Calculated properties

compound  system  method  remark  result
Ge-Ge bond-breaking attack of HF$_{2}$⁻(aq) on the Ge(GeH$_{3}$)F$_{2}$-GeH$_{3}$ cluster model of germanium  3 extra explicit H2O, [etchant] = 1 M, associative pathway  ωB97M-V/C-PCM//B3LYP-D4  this method missed its lab check; the vibrations don't confirm a saddle; B3LYP-D4 and ωB97M-V disagree, so the saddle may be misplaced; ωB97M-V's barriers for Ge and SiGe are far above those from measured etch rates  Gibbs free energy barrier at 25 °C (largest rise from the reactants or any preceding minimum) 121.9 kJ/mol; log10 of the per-bond transition state theory rate in s⁻¹ at 25 °C in 1 M etchant -8.6
hydroxylated monoclinic HfO2(-111), with 2.3 terminal OH and 2.3 bridging OH per nm²  C atom (in C4H12NSi; bonded to 3 H and N; one of 2 alike) of the adsorbed product of the step O-H* + SiMe2(NMe2)2 → O-SiMe2(NMe2)* + HNMe2, coverage 0.76 per nm²  PBEsol ΔSCF on r²SCAN+rVV10 geometries  its lab check passed, but had no case like this; the product may have lower forms  binding energy E$_{b}$ of the carbon 1s level with respect to the vacuum level of the surface without adsorbates (calibrated to one measured line) 290.43 eV